Computed values

LC-ωPBE + transition-state theory with a kT/h prefactor run on Si dangling bond with mixed back-bonding (two O, one Si) near SiO₂-covered Si(110), 1.4 Å into the amorphous SiO2 from interface 1, total charge 0, reaction: among the atoms of Si• + H2S, a step that breaks S-H and forms Si-H (remark: one path at one site in one model; a more direct path may be much lower; the products have a lower arrangement; not checked against measurements) finished: log10(k_reverse [s⁻¹]) at 125 °C, incl. ZPE = 6.8, log10(k_reverse [s⁻¹]) at 400 °C, incl. ZPE = 9.5
HISS + transition-state theory with a kT/h prefactor run on V_N near the Si₃N₄/Al₀.₂₅Ga₀.₇₅N interface on the polar faces of Al₀.₂₅Ga₀.₇₅N, 1.4 Å into the amorphous Si3N4 from interface 2, the N face, (000-1), of Al0.25Ga0.75N against Si3N4, total charge +1, reaction: the N vacancy + H2 → 2 H on its cations (remark: one path at one site in one model; the bonds that change differ from those named; not checked against measurements) finished: log10(k_reverse [s⁻¹]) at 125 °C, incl. ZPE = -3.5, log10(k_reverse [s⁻¹]) at 400 °C, incl. ZPE = 3.4
r2SCAN + transition-state theory with a kT/h prefactor run on N vacancy near the interface of Al₀.₂₅Ga₀.₇₅N strained in-plane to the GaN(0001) lattice, 4.2 Å into the GaN from interface 1, the Ga face, (0001), of GaN against Al0.25Ga0.75N, total charge +2, reaction: H in the N vacancy → the vacancy + H on a nearby anion (remark: one path at one site in one model; the products have a lower arrangement; not checked against measurements) finished: log10(k_reverse [s⁻¹]) at 125 °C, incl. ZPE = 5.2, log10(k_reverse [s⁻¹]) at 400 °C, incl. ZPE = 8.6
r2SCAN+rVV10 + transition-state theory with a kT/h prefactor run on an O vacancy near the interface of amorphous La2O3 on amorphous HfO2, 0.5 Å into the amorphous HfO2 from interface 1, total charge 0, reaction: the O vacancy + H2 → 2 H on its cations (remark: one path at one site in one model; may include a change elsewhere in the stack; a lower spin state wasn't relaxed; not checked against measurements) finished: log10(k_reverse [s⁻¹]) at 125 °C, incl. ZPE = -29.7, log10(k_reverse [s⁻¹]) at 400 °C, incl. ZPE = -12.1
r2SCAN + transition-state theory with a kT/h prefactor run on a Si dangling bond (backed by two Si and one Ge) near the interface of HfO2/SiO2 on Si0.75Ge0.25(001) strained to Si, 0.4 Å into the Si0.75Ge0.25 from interface 1, the upper (001) face of Si0.75Ge0.25 against SiO2, total charge -1, reaction: Si-H → H in one of that atom's back bonds (remark: one path at one site in one model; the bonds that change differ from those named; the same calculation in HSE06 missed its lab check) finished: log10(k_reverse [s⁻¹]) at 125 °C, incl. ZPE = 9.3, log10(k_reverse [s⁻¹]) at 400 °C, incl. ZPE = 11.0
r2SCAN + transition-state theory with a kT/h prefactor run on a Si dangling bond (backed by three O) near the interface of SiO2 on Si0.5Ge0.5(001) strained to Si, 3.6 Å into the amorphous SiO2 from interface 2, total charge 0, reaction: Si-H + NH3 → Si-NH2 + H2 (remark: one path at one site in one model; the products have a lower arrangement; not checked against measurements) finished: log10(k_reverse [s⁻¹]) at 125 °C, incl. ZPE = -8.3, log10(k_reverse [s⁻¹]) at 400 °C, incl. ZPE = 0.6
HSE06 + transition-state theory with a kT/h prefactor run on gallium dangling bond back-bonded to three arsenic atoms near the interface of Al₂O₃ with the (110) surface of In₀.₅Ga₀.₅As, 1.2 Å into the In0.5Ga0.5As from interface 1, the upper (110) face of In0.5Ga0.5As against Al2O3, total charge +1, reaction: Ga-H + H in a bond of the channel → bare Ga + H2 (remark: one path at one site in one model; the bonds that change differ from those named; not checked against measurements) finished: log10(k_reverse [s⁻¹]) at 125 °C, incl. ZPE = -2.2, log10(k_reverse [s⁻¹]) at 400 °C, incl. ZPE = 4.2
HISS + transition-state theory with a kT/h prefactor run on a regular O atom near the interface of SiO2 on 4H-SiC(1-100), 2.0 Å into the amorphous SiO2 from interface 1, total charge +1, reaction: among the atoms of H in a bond of the channel, a step that breaks C-H and forms O-H (remark: one path at one site in one model; a more direct path may be much lower; the products have a lower arrangement; not checked against measurements) finished: log10(k_reverse [s⁻¹]) at 125 °C, incl. ZPE = -5.9, log10(k_reverse [s⁻¹]) at 400 °C, incl. ZPE = 2.0